optB86b-vdW gives PdCl (space group Cmcm, #63) a ΔHf of -0.17 eV per atom.
r²SCAN+U gives Cr2TlF7 (space group Imma, #74) a ΔHf of -2.80 eV per atom.
r²SCAN+rVV10 predicts that InBiSe3 (space group Pnma, #62) has a ΔHf of -0.56 eV per atom.
r²SCAN+rVV10 gives BiPbCsBr6 (space group P2_1, #4) a ΔHf of -1.20 eV per atom.
r²SCAN gives MnRh2Si (space group R-3m, #166) a ΔHf of -0.71 eV per atom.
r²SCAN+rVV10 predicts that GdPtCuZn3 (space group R3m) has a ΔHf of -0.55 eV per atom.
r²SCAN predicts that TiLaSbO6 (space group P312, #149) has a ΔHf of -2.84 eV per atom.
r²SCAN+rVV10 predicts that SnTl4S3 (space group I4/mcm, #140) has a ΔHf of -0.36 eV per atom.
r²SCAN gives SOCl2·H2O (space group P2_1, #4) a ΔHf of -0.80 eV per atom.
r²SCAN predicts that ScRbCl3 (space group P6_3/mmc, #194) has a ΔHf of -2.25 eV per atom.
HSEsol predicts that Ba2SrCaO4 (space group P-3m1) has a ΔHf of -2.77 eV per atom.
r²SCAN+U predicts that V2MnO5 (space group Cmcm, #63) has a ΔHf of -2.37 eV per atom.
r²SCAN predicts that Mn(SeO3)2 (space group Pa-3) has a ΔHf of -1.19 eV per atom.
GGA-PBE predicts that AuRb (space group P6_3/mmc, #194) has a ΔHf of -0.21 eV per atom.
GGA-PBE predicts that Zn3Ni2Ca (space group P6/mmm, #191) has a ΔHf of -0.30 eV per atom.
r²SCAN+rVV10 predicts that PdKI3 (space group P2/m, #10) has a ΔHf of -0.77 eV per atom.
r²SCAN predicts that CsCaCu3F12 (space group R-3m) has a ΔHf of -2.31 eV per atom.
r²SCAN predicts that CuLaO2 (space group P4/nmm, #129) has a ΔHf of -2.16 eV per atom.
r²SCAN gives VAg2LiO4 (space group I-42m, #121) a ΔHf of -1.66 eV per atom.
r²SCAN gives Sr2CrRuO6 (space group P4/mmm) a ΔHf of -2.40 eV per atom.
r²SCAN gives Bi2AgKO4 (space group C2/m, #12) a ΔHf of -1.16 eV per atom.
GGA-PBE gives titanite (TiCaSiO5) (space group C2/c, #15) a ΔHf of -3.04 eV per atom. In experiments on TiCaSiO5 (sphene), the formation enthalpy is -2603.3 kJ/mol (298 K).
r²SCAN+rVV10 gives VNaCs2O4 (space group P2_1/m, #11) a ΔHf of -2.43 eV per atom.
r²SCAN+rVV10 predicts that Al3SbSe4 (space group C2/m, #12) has a ΔHf of -0.81 eV per atom.